Calculated properties

Crystal	System	Functional	Remark	ΔE_des of the gaseous product [eV]
α-cristobalite SiO2(101) with 4.9 single Si-OH groups per nm²	reaction Ge-O-H* + Hf(NMe2)4 → Ge-O-Hf(NMe2)3* + HNMe2 (next cycle's ligand exchange; following O-H* + GeCl4 → O-GeCl3* + HCl and then O-GeCl3* + H2O → O-GeCl2(OH)* + HCl and then O-GeCl2(OH)* + H2O → O-GeCl(OH)2* + HCl and then O-GeCl(OH)2* + H2O → O-Ge(OH)3* + HCl; the grafted Ge is bonded to one O of the surface), lateral cell area of 1.63 nm²	r2SCAN+rVV10	not checked against measurements; includes a rearrangement after desorption; other bonds change too	0.01